Computed values

Task: estimate the DD-PBE0 on HSE06 geometries result for Ca$_{i}$ in elemental silicon (charge +1, spin 1/2, about C3v symmetry, nucleus: Si with 4 Si at 2.35 to 2.36 Å, 4.56 Å from the atom with the most spin, mean of 3 alike) (remark: probably depends on the cell's size; the isotropic part lacks core polarization).
Answer: isotropic ²⁹Si hyperfine parameter A$_{iso}$ -32.5 MHz and axial component b of the ²⁹Si hyperfine tensor (A∥ = a + 2b) 0.14 MHz

Q: What does PBEsol on HSE06 geometries give for interstitial Ti in 4H-SiC (space group P63mc) (4H polytype, charge +3, spin 1/2, about Cs symmetry, nucleus: Si with 4 C at 1.84 to 1.97 Å and 1 Ti at 2.54 Å, 2.54 Å from the atom with the most spin) (remark: a mean over unlike nuclei or directions; the isotropic part lacks core polarization)?
A: The isotropic ²⁹Si hyperfine parameter A$_{iso}$ is 0.90 MHz and the axial component b of the ²⁹Si hyperfine tensor (A∥ = a + 2b) is 0.26 MHz.

Task: estimate the HSE06 result for P on N's site in β-Si3N4 (space group P63/m) (charge -1, spin 1/2, on the N site with 3 Si at a mean 1.74 Å, about C1 symmetry, nucleus: Si with 4 N at 1.71 to 1.73 Å, 4.77 Å from the atom with the most spin) (remark: this charge is never the stable one; the isotropic part lacks core polarization).
Answer: isotropic ²⁹Si hyperfine parameter A$_{iso}$ -72.1 MHz and axial component b of the ²⁹Si hyperfine tensor (A∥ = a + 2b) -3.44 MHz